Simulation summary

ωB97M-V/SMD//B3LYP-D4 predicts that the aqueous cleavage of the Ta-O bond of TaO(OH)2-OTaO(OH)2 (a cluster model of Ta2O5) by F⁻ (no further explicit waters, etchant at 1 mol/L, a path on which the metal first binds the new group) (remark: this method missed its lab check; the metal has fewer neighbors than in many solids, so may react far more easily than its film; the metal may hold too few waters; with so few waters the barrier may be far off; ωB97M-V's barriers on metals are below measured ones; forms with a further bridge, which can be much lower, were left out) has a Gibbs energy barrier at 25 °C (largest rise from the reactants or any minimum reached first) of 82.9 kJ/mol and a log10 of the Eyring rate per bond in s⁻¹ (25 °C, 1 mol/L of etchant) of -1.7.
ωB97M-V/C-PCM//B3LYP-D4 predicts that Ge-Ge bond cleavage in Ge(GeH$_3$)(OH)$_2$-GeH$_3$ (a cluster model of germanium) by HF$_2$⁻ in aqueous solution (4 additional explicit H₂O, etchant at 1 mol L⁻¹, associative reaction path) (remark: this method missed its lab check; ωB97M-V's barriers for Ge and SiGe are far above those from measured etch rates) has a Gibbs energy barrier at 25 °C (largest rise from the reactants or any minimum reached first) of 111.9 kJ/mol and a log10 of the Eyring rate per bond in s⁻¹ (25 °C, 1 mol/L of etchant) of -6.8.
PBE0-D3(BJ)/SMD//B3LYP-D4 predicts that the aqueous oxidation of the Si-Si bond of Si(OH)3-SiH2PH2 (a cluster model of phosphorus-doped silicon) by H2O2 (alternative path (not the lowest found) via multi-step oxidation, 3 extra explicit waters, 1 M etchant) (remark: this method missed its lab check) has a Gibbs energy barrier at 25 °C (largest rise from the reactants or any minimum reached first) of 88.4 kJ/mol.
PBE0-D3(BJ)/SMD//B3LYP-D4 predicts that the Si–O bond-breaking reaction with two HF in aqueous etching of SiO$_2$, modeled by the Si(OH)$_2$F-OSiH$_3$ cluster (3 more H2O in the explicit shell, preassociated etchant at 1 mol/L, a further (second) alternative to the lowest route, associative) (remark: this method missed its lab check) has a Gibbs energy barrier at 25 °C (largest rise from the reactants or any minimum reached first) of 53.7 kJ/mol.
ωB97M-V/SMD//B3LYP-D4 gives Ge–Si bond oxidation in GeF$_3$-SiH$_3$ (SiGe model cluster) by aqueous HO$_2$⁻ (alternative path (not the lowest found) via multi-step oxidation, 3 extra explicit waters, 1 M etchant) (remark: this method missed its lab check; rough, as a constrained structure stands in for a saddle; ωB97M-V's barriers for Ge and SiGe are far above those from measured etch rates) a Gibbs energy barrier at 25 °C (largest rise from the reactants or any minimum reached first) of 158.5 kJ/mol.
r²SCAN-D4/SMD//B3LYP-D4 gives F⁻-induced Mo–O bond scission in the MoO$_3$ model cluster MoO$_2$(OH)-OMoO$_2$OH in water (no added explicit waters, c(etchant) = 1 mol dm⁻³, path starting with coordination of the new group to the metal) (remark: this method missed its lab check; the vibrations don't confirm a saddle; the metal has fewer neighbors than in many solids, so may react far more easily than its film; the metal may hold too few waters; with so few waters the barrier may be far off; ωB97M-V's barriers on metals are below measured ones; forms with a further bridge, which can be much lower, were left out) a Gibbs energy barrier at 25 °C (largest rise from the reactants or any minimum reached first) of 19.5 kJ/mol and a log10 of the Eyring rate per bond in s⁻¹ (25 °C, 1 mol/L of etchant) of 9.4.
PBE0-D3(BJ)/SMD//B3LYP-D4 gives the aqueous oxidation of the Si-H bond of SiH(CH3)2-H (a cluster model of hydrogen-rich SiC or SiCO) by HO2⁻ (alternative path (not the lowest found) via multi-step oxidation, 3 extra explicit waters, 1 M etchant) (remark: this method missed its lab check) a Gibbs energy barrier at 25 °C (largest rise from the reactants or any minimum reached first) of 78.7 kJ/mol.
DLPNO-CCSD(T)/CBS//B3LYP-D4 plus ωB97M-V/SMD solvation predicts that Si-Si bond oxidation in an aqueous medium with ClO⁻ as the oxidant (silicon represented by a SiH(SiH$_3$)(OH)-SiH$_3$ cluster) (alternative path (not the lowest found) via multi-step oxidation, 3 extra explicit waters, 1 M etchant) (remark: this method missed its lab check; only the oxidant's O transfer was searched, and its Cl transfer may be much faster) has a Gibbs energy barrier at 25 °C (largest rise from the reactants or any minimum reached first) of 44.2 kJ/mol.